compound; symmetry; system; method; peak thermoelectric power factor per relaxation time at 300 K [×10¹⁰ W/(m K² s)]; peak thermoelectric power factor per relaxation time at 600 K [×10¹⁰ W/(m K² s)]; peak thermoelectric power factor per relaxation time at 900 K [×10¹⁰ W/(m K² s)]
Al₂Ge₂O₇; C2/c; electron transport; HSE06 + spin-orbit coupling; 2.6; 7.3; 13